DFT results

barium titanium sulfide (Ba3Ti2S6) [I4/mmm, tetragonal], +1% (001) biaxial strain, out-of-plane dimension fixed; PBEsol; lowest optical phonon at the zone centre (negative if imaginary): 48.14 cm⁻¹
Ba6Se3TeS2 [C2/m, monoclinic]; r2SCAN+D4; lowest optical phonon at the zone centre (negative if imaginary): 49.37 cm⁻¹; mean electronic relative permittivity: 4.776; long-wavelength refractive index (mean over directions): 2.185
ScZrRhCu [F-43m], at 3 GPa; PET-OMAD-S (machine-learned potential); lowest optical phonon at the zone centre (negative if imaginary): 83.55 cm⁻¹
molybdenum nitride (MoN) [P63/mmc, hexagonal]; PET-OMat-S (machine-learned potential); lowest optical phonon at the zone centre (negative if imaginary): 108.9 cm⁻¹
ordered In0.5Ga0.5As0.25P0.75 [P3m1, trigonal], using the In2Al2AsP3 cell parameters; r2SCAN; lowest optical phonon at the zone centre (negative if imaginary): 44.22 cm⁻¹
ReRh2 intermetallic [Cmcm, orthorhombic], at p = 5 GPa; PBEsol; lowest optical phonon at the zone centre (negative if imaginary): 107.2 cm⁻¹
strontium indium nitride (SrInN) [P4/nmm, tetragonal]; r2SCAN; lowest optical phonon at the zone centre (negative if imaginary): 84.75 cm⁻¹
Al5P2AsN2 [I-4m2, tetragonal], at p = 6 GPa; PBEsol; lowest optical phonon at the zone centre (negative if imaginary): 60.90 cm⁻¹; mean electronic relative permittivity: 8.231; long-wavelength refractive index (mean over directions): 2.869
Re5Ga intermetallic [Cmmm, orthorhombic]; r2SCAN; lowest optical phonon at the zone centre (negative if imaginary): 66.73 cm⁻¹
Cu2Al3 intermetallic [P-3m1, trigonal], +1% uniaxial strain parallel to [11-20]; HSE06; lowest optical phonon at the zone centre (negative if imaginary): 116.8 cm⁻¹
titanium platinum nickel germanide (Ti2PtNiGe2) [R3m, rhombohedral]; r2SCAN; lowest optical phonon at the zone centre (negative if imaginary): 111.4 cm⁻¹
SnPb3C2Ge2 [Pmm2], +1.6% biaxial strain in the (001) plane; r2SCAN; lowest optical phonon at the zone centre (negative if imaginary): 32.18 cm⁻¹
In2Ga3P3As2 [R3m], +1.5% biaxial strain in the (11-20) plane, other dimensions held; PBEsol; lowest optical phonon at the zone centre (negative if imaginary): 38.28 cm⁻¹
barium strontium telluride (Ba2SrTe3) [P-3m1, trigonal]; r2SCAN; lowest optical phonon at the zone centre (negative if imaginary): 55.71 cm⁻¹; mean lattice thermal conductivity at 300 K: 5.551 W/(m K); lattice thermal conductivity across the c axis at 300 K: 5.500 W/(m K); lattice thermal conductivity along the c axis at 300 K: 5.654 W/(m K); mean lattice thermal conductivity at 300 K with a single isotope of each element: 5.707 W/(m K)
post-perovskite MgGeO3, +2.25% uniaxial strain parallel to [010]; PBEsol; lowest optical phonon at the zone centre (negative if imaginary): 118.8 cm⁻¹; mean electronic relative permittivity: 4.038; long-wavelength refractive index (mean over directions): 2.010 [measured: unstrained MgGeO3 (phase not stated): refractive index 1.755 (at 589 nm, middle principal value)]
Ta2TiMo3 intermetallic [P4/mmm, tetragonal]; PBEsol; lowest optical phonon at the zone centre (negative if imaginary): 63.23 cm⁻¹; resistivity from phonons at 300 K (in the basal plane): 11.26 μΩ cm; resistivity from phonons at 300 K (along c): 12.63 μΩ cm; electron-phonon coupling constant λ: 0.650; electrons' mean free path at 300 K: 5.581 nm